DFT results

O₂/graphene (one molecule, free-standing sheet, one C6 ring missing, 6 rim C replaced by O), at the maximum of the minimum-energy path through the sheet by r2SCAN+rVV10 (remark: within the noise) => ν_imag along the path (sheet atoms frozen) 18 1/cm